DFT results

According to r²SCAN, the (110) facet of barium ruthenium oxide (BaRu2O8) (space group C2/m, monoclinic) has an electron work function of 5.95 eV.

According to r²SCAN, the (112) facet of calcium platinum silicide (CaPt2Si2) (space group I4/mmm, tetragonal) has an electron work function of 4.20 eV.

According to r²SCAN, the NiGe4As2(001) surface (space group Pnma, orthorhombic) (spin-paired calculation) has an electron work function of 4.75 eV.

According to r²SCAN, the intermetallic Re2Al(001) surface (space group I4/mmm, tetragonal) has an electron work function of 4.15 eV.